Simulation summary

Calculations on HfGeO$_4$ (Cmmm) (+1.8% shear strain between [001] and [100]) with DFT-r2SCAN yield a strain energy E$_s$ of 2.006 meV per atom and a τ of 3.271 GPa.

With MACE-MPA-0 (machine-learned potential), we obtain for NiSbS (P2$_1$3) (+2.4% biaxial strain in the (001) plane) a strain energy E$_s$ of 12.64 meV per atom and an avg. in-plane stress (+ = tension) of 4.468 GPa.

With GFN1-xTB (tight binding), we obtain for TiO$_2$-B (+1.6% biaxial strain in the (001) plane) a strain energy E$_s$ of 4.716 meV per atom and an avg. in-plane stress (+ = tension) of 4.322 GPa.

Calculations on Li$_2$CuN (P3m1) (+3% uniaxial strain along [11-20]) with PET-MAD-S 1.6 (machine-learned potential) yield a strain energy E$_s$ of 2.798 meV per atom and a uniaxial stress (+ tensile, − compressive) of 2.759 GPa.

Calculations on HfSnS$_4$ (P$\bar{3}$m1) (-1.2% biaxial strain in the (0001) plane) with vdW-DF-cx yield a strain energy E$_s$ of 3.345 meV per atom and an avg. in-plane stress (+ = tension) of -2.035 GPa.

Calculations on In2AlGaAsSb3 (Amm2) (+3.6% shear strain between [001] and [010]) with MACE-MPA-0 (machine-learned potential) yield a strain energy E$_s$ of 3.661 meV per atom and a τ of 1.034 GPa.

With SevenNet-0 (machine-learned potential), we obtain for a sheet of WMoS4 (+2% uniaxial strain in its plane, at right angles to a shortest lattice vector) a strain energy E$_s$ of 2.988 meV per atom and a uniaxial stress (tension positive) of 1.628 N/m.

Calculations on AgCoO2 (R-3m) (+1.5% uniaxial strain along [0001]) with DFT-r2SCAN yield a strain energy E$_s$ of 2.718 meV per atom and a uniaxial stress (+ tensile, − compressive) of 5.291 GPa.